At the HSE level, nitrogen substituting for oxygen in amorphous indium gallium zinc oxide (In:Ga:Zn = 2:3:1) (at an O site originally bonded to Ga at 1.98 Å, In at 2.14 Å, In at 2.20 Å, In at 2.28 Å) (remark: a learned potential made the glass; not checked against measurements, and a related check on crystals missed; a single hole may be bound too weakly; one site in one model) shows a transition level below conduction band (+1/0) of -0.43 eV and a transition level above valence band (+1/0) of 2.89 eV.